Relaxed structures from a DFT study of a Si dangling bond (backed by three Si) near the interface of HfSiO4 on Si(001)

They can include metastable forms and reference structures, such as a clean host or a free molecule. Learned potentials proposed many of the starting structures, and made any amorphous part.

A reaction's end (H4Hf19O88Si123, charge +1, net moment 1 μB), relaxed in r2SCAN:
234
Lattice="10.8885 0 0 0 10.8885 0 -1.2979 0.0441 32.6726" pbc="T T T"
O 9.236 1.431 0.135
O 1.194 3.936 0.058
O 3.587 6.815 0.067
Si 0.247 5.229 0.442
Si 4.823 5.775 0.428
Si 5.625 10.249 0.443
Si 8.098 2.506 0.622
Si 7.427 8.65 0.613
Si 10.344 0.351 0.677
Si 2.271 2.884 0.736
Si 2.549 7.928 0.72
Si 9.322 4.188 1.718
Si 6.474 1.243 1.754
Si 6.444 6.876 1.786
Si 3.838 9.532 1.847
Si 3.836 4.151 1.889
Si 9.183 9.571 1.868
Si 1.032 1.415 2.036
Si 1.097 6.728 2.05
Si 5.179 2.685 3.136
Si 7.879 5.489 3.075
Si 10.548 8.173 3.207
Si 2.455 10.885 3.217
Si 7.847 0.027 3.264
Si 10.568 2.849 3.276
Si 5.117 8.151 3.272
Si 2.497 5.427 3.371
Si 6.55 4.086 4.481
Si 3.793 1.385 4.561
Si 9.212 1.427 4.586
Si 9.179 6.819 4.551
Si 1.067 9.524 4.555
Si 6.491 9.535 4.607
Si 1.069 4.103 4.671
Si 3.81 6.827 4.683
Si 5.131 0.023 5.942
Si 10.597 0.031 5.9
Si 7.861 2.769 5.936
Si 5.203 5.425 5.925
Si 10.563 5.49 5.945
Si 7.851 8.168 5.95
Si 2.428 2.708 5.965
Si 2.407 8.195 5.97
Si 1.056 1.354 7.318
Si 6.501 1.392 7.283
Si 3.803 4.092 7.282
Si 9.222 4.115 7.314
Si 1.035 6.837 7.308
Si 6.514 6.796 7.326
Si 3.772 9.559 7.323
Si 9.236 9.552 7.266
Si 7.861 0.013 8.621
Si 5.152 2.745 8.648
Si 2.423 5.461 8.621
Si 2.409 0.011 8.695
Si -0.31 2.734 8.661
Si 7.879 5.461 8.7
Si -0.311 8.203 8.656
Si 5.13 8.169 8.664
Si 3.8 1.395 10.006
Si 9.193 1.365 10.006
Si 1.071 4.112 9.995
Si 6.493 4.093 10.037
Si 3.748 6.813 10.021
Si 9.232 6.853 10.036
Si 1.044 9.526 10.046
Si 6.521 9.533 10.003
Si 2.45 2.766 11.349
Si 5.142 10.892 11.342
Si 7.831 2.709 11.39
Si -0.277 5.486 11.358
Si 5.137 5.479 11.376
Si 2.397 8.155 11.415
Si 7.863 8.193 11.411
Si -0.344 10.89 11.361
Si 1.068 1.375 12.619
Si 9.23 4.106 12.654
Si 3.803 9.538 12.711
Si 6.488 1.308 12.776
Si 3.77 4.16 12.764
Si 1.043 6.804 12.814
Si 6.462 6.844 12.76
Si 9.21 9.558 12.794
Si -0.246 2.762 13.928
Si 4.908 2.537 14.018
Si 7.856 5.438 14.017
Si 2.372 10.882 13.977
Si 2.446 5.479 14.2
Si -0.352 8.164 14.162
Si 5.154 8.247 14.158
Si 7.826 10.871 14.203
H 5.773 3.199 15.242
Si 9.278 1.47 15.282
Si 1.046 4.046 15.411
Si 1.094 9.553 15.412
Si 3.571 1.313 15.508
Si 9.074 6.824 15.461
Si 3.799 6.894 15.555
Si 6.514 9.515 15.682
Si 6.781 4.322 15.792
Si -0.191 0.194 16.6
Si -0.46 5.332 16.608
Si 5.57 6.016 16.778
Si 2.697 8.557 16.843
Si 4.889 10.791 16.82
Si 1.959 2.443 16.89
Si 8.449 2.978 16.871
Si 7.327 7.602 16.926
O 0.842 1.279 17.333
O 9.473 4.19 17.317
O 3.845 9.645 17.494
H 9.918 10.35 17.627
O 0.36 6.242 17.662
O 5.348 0.828 18.095
O 8.252 2.023 18.13
O 2.048 8.27 18.31
O 2.355 2.957 18.364
O 7.664 7.58 18.521
Hf 0.597 7.177 19.348
O 3.161 0.645 19.624
Si 4.795 1.004 19.607
O 9.93 8.577 19.796
O -0.277 0.447 19.861
Hf 8.874 1.712 20.008
Hf 1.542 2.113 20.035
O 9.835 5.891 20.013
O 4.183 7.748 20.035
Hf 3.203 9.431 19.956
O 5.114 2.454 20.216
O -0.088 3.269 20.181
O 4.391 5.058 20.218
O 7.529 0.388 20.317
O 1.995 6.247 20.294
O 8.345 3.638 20.446
Hf 8.262 7.302 20.4
O 1.283 9.186 20.415
Si -0.21 9.843 20.549
O 5.218 10.547 20.476
Si 9.728 4.396 20.736
Si 3.567 6.383 20.701
Si 4.29 3.641 21.001
O 2.744 3.203 21.093
O 7.616 8.998 21.295
Si 6.634 10.371 21.462
O 7.066 6.234 21.668
O 1.412 0.962 21.91
O 9.351 1.673 22.127
O 3.193 9.776 22.077
O -0.621 9.923 22.104
O 9.96 4.741 22.31
O 3.668 6.603 22.279
O 9.317 7.371 22.356
O 4.939 3.896 22.495
O 5.749 9.255 22.618
Si 2.69 0.311 22.745
O 6.929 0.585 22.666
O 3.86 1.369 22.92
Si 8.037 1.678 23.147
Si 9.678 6.047 23.238
Hf 7.365 8.015 23.221
Hf -0.162 0.405 23.355
O 7.366 3.126 23.388
Hf 6.574 5.046 23.353
Hf 4.155 8.192 23.351
O 5.754 6.974 23.922
O 2.108 7.995 24.028
O 8.266 5.927 24.072
O 1.874 10.914 24.129
Hf 4.591 2.698 24.209
O 0.066 6.192 24.189
O 8.925 1.004 24.37
O 7.85 9.163 24.673
Si 1.368 6.821 24.89
O 5.692 1.317 25.02
O -0.216 10.026 24.975
O 5.633 4.395 25.17
O 2.465 5.663 25.209
O 3.995 9.223 25.177
O 3.023 3.114 25.331
Hf 1.77 9.433 25.752
Hf 8.879 10.328 25.823
Si 2.538 4.39 26.21
O 0.99 7.677 26.212
Si 5.925 1.109 26.585
Si 4.552 9.279 26.703
O 7.461 0.69 26.924
O 1.076 4.282 26.928
O -1.04 1.177 26.955
O 5.677 8.177 27.076
O 5.075 10.744 27.09
Hf 5.721 4.435 27.227
O 1.212 10.619 27.244
O 5.639 2.507 27.305
O 3.595 4.613 27.449
O 8.987 9.165 27.415
O 3.178 9.106 27.526
O 7.637 4.729 27.741
Si 0.221 0.779 27.832
O 1.147 2.021 28.394
O 5.191 6.155 28.646
Si 5.811 7.66 28.635
Hf 8.416 1.109 28.689
Hf 0.61 4.101 28.777
O 9.578 3.215 28.889
Si 8.479 8.895 28.917
Si 8.658 4.609 28.992
O 7.392 7.682 29.019
O 3.555 0.852 29.062
O -0.91 5.619 29.058
O -0.583 0.315 29.195
O 5.264 3.822 29.536
O 7.848 10.275 29.47
Si 2.327 1.702 29.577
O 1.63 5.723 29.635
O 4.913 8.578 29.595
Hf 3.684 5.053 29.698
Hf 3.352 9.786 29.667
O 7.179 2.083 29.791
O -1.076 8.518 29.828
O 2.419 3.315 29.895
O 1.622 8.774 29.928
O 7.735 4.559 30.335
Si 6.555 3.412 30.429
Hf 0.188 7.023 30.393
O 1.592 0.67 30.602
Hf 0.204 10.106 30.743
O 3.983 5.39 31.589
O 3.847 10.266 31.567
O -0.945 6.106 31.716
H 6.552 8.288 31.918
O 6.107 3.203 31.96
O -1.041 10.799 32.042
O 0.403 8.433 32.061
H 1.676 2.22 32.32

A reaction's end (H4Hf19O88Si123, charge +1, net moment 1 μB), relaxed in HSE06:
234
Lattice="10.8885 0 0 0 10.8885 0 -1.2979 0.0441 32.6726" pbc="T T T"
O 1.194 3.939 0.101
O 3.6 6.82 0.106
O 9.25 1.43 0.166
Si 4.829 5.774 0.442
Si 0.248 5.231 0.467
Si 5.624 10.248 0.457
Si 8.108 2.504 0.634
Si 7.428 8.659 0.641
Si 10.351 0.348 0.705
Si 2.55 7.928 0.73
Si 2.275 2.888 0.762
Si 9.328 4.186 1.736
Si 6.483 1.241 1.766
Si 6.451 6.876 1.8
Si 3.845 4.154 1.909
Si 3.843 9.53 1.863
Si 9.185 9.575 1.896
Si 1.04 1.416 2.059
Si 1.103 6.733 2.067
Si 5.192 2.687 3.15
Si 7.888 5.493 3.09
Si 10.556 8.177 3.227
Si 2.469 10.886 3.235
Si 7.851 0.032 3.284
Si 10.576 2.853 3.294
Si 5.125 8.152 3.283
Si 2.506 5.432 3.387
Si 6.563 4.089 4.491
Si 3.808 1.388 4.573
Si 9.221 1.43 4.599
Si 9.19 6.819 4.563
Si 1.079 9.527 4.567
Si 6.498 9.534 4.617
Si 1.08 4.106 4.683
Si 3.822 6.83 4.695
Si 10.611 0.035 5.912
Si 5.218 5.429 5.937
Si 5.145 0.026 5.957
Si 2.444 2.711 5.978
Si 7.874 2.774 5.952
Si 10.574 5.493 5.958
Si 2.421 8.199 5.983
Si 7.862 8.171 5.962
Si 1.073 1.357 7.324
Si 6.516 1.395 7.291
Si 3.822 4.096 7.288
Si 9.237 4.117 7.324
Si 1.052 6.84 7.311
Si 6.529 6.8 7.334
Si 3.787 9.562 7.331
Si 9.249 9.554 7.269
Si 7.881 0.017 8.632
Si 2.443 5.468 8.63
Si 2.428 0.018 8.71
Si -0.287 2.739 8.676
Si 5.168 2.749 8.663
Si 7.889 5.459 8.714
Si -0.295 8.207 8.661
Si 5.15 8.178 8.681
Si 3.82 1.399 10.016
Si 9.213 1.371 10.008
Si 1.105 4.111 10
Si 3.771 6.818 10.025
Si 9.251 6.852 10.029
Si 1.063 9.527 10.044
Si 6.538 9.548 10.013
Si 6.508 4.092 10.051
Si 5.18 0.035 11.371
Si 7.848 2.697 11.408
Si 2.49 2.783 11.377
Si -0.252 5.486 11.354
Si 5.139 5.471 11.397
Si 2.42 8.167 11.422
Si 7.882 8.189 11.409
Si -0.322 10.893 11.368
Si 1.101 1.377 12.61
Si 9.245 4.118 12.635
Si 6.489 6.835 12.745
Si 3.832 9.556 12.7
Si 6.482 1.353 12.823
Si 3.829 4.122 12.809
Si 1.07 6.799 12.799
Si 9.225 9.554 12.779
Si -0.237 2.759 13.921
Si 2.441 0.044 13.996
Si 7.854 5.4 14.03
Si -0.323 8.166 14.14
Si 5.166 8.245 14.135
Si 5.154 2.747 14.225
Si 2.471 5.479 14.192
Si 7.835 10.856 14.191
Si 9.3 1.439 15.26
Si 1.06 4.038 15.391
Si 9.084 6.826 15.405
Si 1.148 9.55 15.364
Si 3.671 1.389 15.483
Si 3.855 6.875 15.535
Si 6.606 4.075 15.553
Si 6.52 9.49 15.669
Si -0.146 0.175 16.557
Si -0.495 5.307 16.571
Si 5.624 5.872 16.695
Si 8.363 2.957 16.786
Si 2.73 8.536 16.816
Si 4.892 10.795 16.818
Si 1.996 2.433 16.873
Si 7.326 7.539 16.886
O 9.367 4.196 17.197
O 0.894 1.251 17.274
O 3.839 9.65 17.481
H 9.981 10.327 17.593
O 0.307 6.189 17.656
O 5.347 0.811 18.106
O 8.22 2.047 18.092
H 5.24 5.502 18.079
O 2.057 8.222 18.263
O 2.332 2.954 18.357
O 7.642 7.536 18.485
Hf 0.586 7.173 19.305
O 3.153 0.652 19.62
Si 4.784 1.006 19.608
O -0.319 0.451 19.828
O 9.917 8.566 19.767
Hf 3.196 9.434 19.939
Hf 8.835 1.723 19.967
Hf 1.528 2.119 20.027
O 9.817 5.89 20.005
O 4.152 7.744 20.045
O 5.088 2.459 20.215
O -0.11 3.268 20.162
O 4.352 5.062 20.248
O 7.494 0.401 20.305
O 1.96 6.26 20.296
O 1.267 9.213 20.338
O 8.333 3.644 20.436
Hf 8.244 7.295 20.371
Si -0.23 9.846 20.505
O 5.195 10.548 20.479
Si 9.716 4.397 20.724
Si 3.527 6.388 20.714
Si 4.264 3.638 21.009
O 2.721 3.199 21.097
O 7.592 8.994 21.269
Si 6.619 10.369 21.449
O 7.059 6.236 21.661
O 1.391 0.959 21.892
O 9.327 1.658 22.103
O 3.167 9.775 22.063
O -0.619 9.913 22.063
O 9.952 4.742 22.295
O 3.628 6.616 22.287
O 9.296 7.369 22.337
O 4.92 3.887 22.499
O 5.736 9.25 22.609
Si 2.664 0.308 22.73
O 6.918 0.571 22.66
O 3.825 1.367 22.931
Si 8.023 1.67 23.127
Si 9.665 6.049 23.218
Hf 7.352 8.01 23.198
Hf -0.187 0.394 23.324
Hf 6.569 5.039 23.34
O 7.353 3.115 23.37
Hf 4.143 8.195 23.352
O 5.743 6.968 23.898
O 2.097 7.993 24.039
O 8.257 5.921 24.054
O 1.84 10.907 24.104
Hf 4.566 2.698 24.209
O 0.052 6.198 24.167
O 8.912 0.998 24.351
O 7.853 9.141 24.662
Si 1.343 6.823 24.888
O 5.666 1.323 25.025
O -0.239 10.03 24.957
O 5.628 4.388 25.164
O 2.433 5.667 25.226
O 3.966 9.224 25.185
O 3.008 3.126 25.337
Hf 1.737 9.437 25.735
Hf 8.857 10.322 25.809
Si 2.522 4.394 26.22
O 0.953 7.685 26.198
Si 5.907 1.109 26.584
Si 4.518 9.288 26.711
O 7.438 0.678 26.92
O 1.07 4.273 26.945
O -1.068 1.175 26.966
O 5.637 8.182 27.084
O 5.049 10.751 27.09
Hf 5.712 4.434 27.219
O 1.187 10.636 27.219
O 5.638 2.508 27.307
O 8.972 9.178 27.418
O 3.588 4.614 27.453
O 3.15 9.122 27.538
O 7.624 4.728 27.744
Si 0.199 0.778 27.832
O 1.121 2.015 28.409
O 5.177 6.151 28.649
Si 5.785 7.66 28.635
Hf 8.399 1.102 28.683
Hf 0.592 4.095 28.786
O 9.561 3.213 28.887
Si 8.463 8.898 28.915
Si 8.642 4.601 28.992
O 7.367 7.695 29.01
O 3.525 0.845 29.085
O -0.926 5.608 29.073
O -0.598 0.308 29.196
O 7.84 10.274 29.477
Si 2.296 1.696 29.59
O 5.254 3.82 29.557
O 4.887 8.565 29.603
Hf 3.674 5.043 29.707
O 1.611 5.714 29.651
Hf 3.337 9.782 29.684
O 7.172 2.081 29.793
O -1.098 8.509 29.833
O 2.398 3.308 29.897
O 1.6 8.784 29.937
O 7.724 4.554 30.335
Si 6.551 3.405 30.435
Hf 0.165 7.015 30.401
O 1.564 0.672 30.62
Hf 0.181 10.101 30.749
O 3.966 5.386 31.601
O 3.841 10.263 31.587
O -0.947 6.099 31.74
H 6.562 8.3 31.949
O 6.123 3.194 31.972
O 0.409 8.42 32.067
O -1.039 10.781 32.077
H 1.671 2.228 32.339

A reaction's end (H4Hf19O88Si123, charge +1, net moment 1 μB), relaxed in HSE06:
234
Lattice="10.8885 0 0 0 10.8885 0 -1.2979 0.0441 32.6726" pbc="T T T"
O 1.18 3.944 0.094
O 3.587 6.822 0.094
O 9.239 1.436 0.16
Si 4.818 5.779 0.445
Si 0.238 5.237 0.467
Si 5.619 10.257 0.467
Si 8.098 2.51 0.634
Si 7.418 8.665 0.644
Si 10.341 0.356 0.703
Si 2.547 7.931 0.739
Si 2.261 2.895 0.759
Si 9.314 4.196 1.734
Si 6.471 1.252 1.767
Si 6.437 6.885 1.802
Si 3.829 4.161 1.907
Si 3.833 9.539 1.865
Si 9.175 9.584 1.893
Si 1.027 1.425 2.057
Si 1.09 6.739 2.067
Si 5.176 2.696 3.146
Si 7.874 5.501 3.086
Si 2.454 0.007 3.231
Si 10.542 8.185 3.222
Si 7.84 0.041 3.28
Si 10.562 2.862 3.289
Si 5.112 8.161 3.284
Si 2.492 5.439 3.385
Si 6.544 4.1 4.486
Si 3.791 1.399 4.57
Si 9.205 1.443 4.595
Si 9.173 6.831 4.56
Si 1.062 9.538 4.563
Si 6.483 9.547 4.616
Si 1.062 4.117 4.68
Si 3.804 6.841 4.693
Si 5.126 0.039 5.948
Si 10.593 0.048 5.901
Si 7.855 2.786 5.939
Si 5.2 5.441 5.927
Si 10.556 5.505 5.949
Si 2.425 2.723 5.969
Si 2.402 8.212 5.974
Si 7.845 8.183 5.954
Si 1.05 1.371 7.316
Si 6.497 1.41 7.283
Si 3.802 4.11 7.279
Si 9.212 4.133 7.312
Si 6.506 6.815 7.328
Si 1.03 6.855 7.305
Si 3.764 9.577 7.324
Si 9.232 9.57 7.262
Si 7.861 0.032 8.614
Si 5.149 2.764 8.643
Si 2.423 5.484 8.611
Si -0.314 8.224 8.647
Si 2.403 0.03 8.692
Si -0.317 2.754 8.651
Si 7.867 5.476 8.696
Si 5.126 8.193 8.662
Si 3.795 1.417 9.995
Si 9.19 1.386 9.997
Si 1.071 4.131 9.972
Si 6.483 4.111 10.037
Si 3.744 6.837 10.014
Si 9.224 6.874 10.016
Si 1.039 9.544 10.039
Si 6.513 9.565 9.996
Si -0.347 0.025 11.35
Si 5.149 0.046 11.337
Si 2.449 2.796 11.326
Si -0.274 5.511 11.32
Si 7.821 2.716 11.381
Si 5.114 5.492 11.37
Si 2.397 8.183 11.407
Si 7.855 8.212 11.386
Si 1.087 1.391 12.593
Si 9.239 4.124 12.603
Si 6.458 6.858 12.731
Si 3.811 9.573 12.69
Si 6.448 1.368 12.789
Si 3.762 4.155 12.756
Si 1.03 6.823 12.785
Si 9.194 9.58 12.766
Si -0.226 2.797 13.877
Si 2.42 0.055 13.97
Si 7.883 5.454 13.973
Si 5.038 2.725 14.135
Si -0.357 8.192 14.121
Si 5.151 8.264 14.127
Si 2.426 5.499 14.165
Si 7.777 10.867 14.165
Si 9.315 1.427 15.166
Si 6.358 4.267 15.314
Si 1.119 9.574 15.348
Si 1.04 4.057 15.398
Si 9.063 6.855 15.417
Si 3.627 1.391 15.492
Si 3.77 6.93 15.512
Si 6.492 9.511 15.679
H 7.077 3.342 16.432
Si -0.17 0.187 16.532
Si -0.505 5.342 16.545
Si 5.568 5.998 16.625
Si 2.684 8.584 16.811
Si 4.875 10.812 16.813
Si 1.97 2.444 16.866
Si 8.61 2.824 16.852
Si 7.321 7.582 16.896
O 9.319 4.233 17.181
O 0.837 1.285 17.256
O 3.815 9.674 17.479
H 9.926 10.362 17.56
O 0.295 6.193 17.656
O 5.357 0.815 18.105
O 8.409 1.938 18.129
O 2.025 8.259 18.263
O 2.323 2.935 18.359
O 7.649 7.536 18.492
Hf 0.604 7.153 19.311
O 3.175 0.646 19.637
Si 4.808 0.998 19.615
O 9.942 8.55 19.789
O -0.262 0.415 19.865
Hf 3.21 9.427 19.949
O 9.833 5.869 20.013
O 4.176 7.741 19.989
Hf 8.906 1.675 20.059
Hf 1.568 2.118 20.054
O 5.123 2.45 20.218
O -0.079 3.251 20.199
O 4.412 5.057 20.223
O 2.009 6.227 20.248
O 7.531 0.381 20.333
O 8.364 3.606 20.439
Hf 8.26 7.283 20.379
O 1.297 9.155 20.399
Si -0.192 9.81 20.546
O 5.225 10.542 20.484
Si 9.734 4.38 20.738
Si 3.571 6.382 20.672
Si 4.312 3.642 21.005
O 2.767 3.21 21.099
O 7.612 8.978 21.282
Si 6.64 10.354 21.469
O 7.086 6.218 21.666
O 1.419 0.956 21.921
O 3.199 9.772 22.073
O -0.596 9.9 22.097
O 9.361 1.647 22.152
O 3.66 6.633 22.243
O 9.958 4.728 22.31
O 9.318 7.357 22.341
O 4.956 3.887 22.5
O 5.758 9.241 22.619
O 6.947 0.558 22.679
Si 2.694 0.3 22.751
O 3.853 1.362 22.941
Si 8.043 1.653 23.169
Si 9.684 6.041 23.228
Hf 7.375 7.996 23.209
Hf -0.154 0.375 23.365
O 7.381 3.103 23.394
Hf 6.593 5.028 23.36
Hf 4.163 8.183 23.357
O 5.76 6.954 23.9
O 2.125 7.977 24.045
O 8.278 5.923 24.067
O 1.872 10.89 24.127
Hf 4.589 2.695 24.22
O 0.076 6.189 24.169
O 8.936 0.979 24.384
O 7.877 9.127 24.669
Si 1.368 6.808 24.892
O 5.691 1.32 25.029
O -0.214 10.01 24.982
O 5.645 4.383 25.17
O 2.455 5.647 25.218
O 3.994 9.211 25.189
O 3.026 3.111 25.342
Hf 1.769 9.418 25.762
Hf 8.877 10.298 25.834
Si 2.539 4.38 26.223
O 0.982 7.663 26.207
Si 5.927 1.102 26.59
Si 4.54 9.282 26.717
O 7.454 0.66 26.929
O 1.084 4.266 26.943
O -1.053 1.157 26.973
O 5.662 8.183 27.096
O 5.058 10.75 27.091
Hf 5.724 4.43 27.238
O 1.2 10.62 27.236
O 5.661 2.502 27.309
O 8.982 9.149 27.433
O 3.602 4.607 27.454
O 3.165 9.112 27.533
Si 0.212 0.767 27.844
O 7.637 4.731 27.751
O 1.133 2.01 28.411
Si 5.795 7.658 28.65
Hf 8.411 1.098 28.694
O 5.181 6.153 28.654
Hf 0.603 4.093 28.787
O 9.572 3.209 28.887
Si 8.472 8.887 28.934
Si 8.656 4.6 28.998
O 7.374 7.687 29.035
O 3.537 0.843 29.085
O -0.912 5.604 29.076
O -0.589 0.304 29.206
O 5.269 3.825 29.545
O 7.849 10.269 29.481
Si 2.309 1.693 29.593
O 4.893 8.568 29.608
Hf 3.679 5.043 29.716
O 1.622 5.711 29.65
Hf 3.343 9.785 29.7
O 7.179 2.079 29.793
O -1.087 8.507 29.847
O 2.409 3.306 29.897
O 1.61 8.781 29.945
O 7.736 4.549 30.34
Si 6.559 3.404 30.435
Hf 0.18 7.016 30.414
O 1.578 0.667 30.621
Hf 0.188 10.101 30.765
O 3.965 5.387 31.605
O 3.843 10.267 31.591
O -0.946 6.106 31.739
H 6.545 8.309 31.949
O 6.116 3.197 31.966
O 0.406 8.428 32.074
O -1.044 10.793 32.074
H 1.657 2.237 32.334
